First-principles data

Compound  Space group  Theory  Density [g/cm³]  Energy above competing phases [meV/atom]  Cohesive energy [eV/atom]
Cs₄MgSb₂  R3̄m  PBE  3.28  33  1.83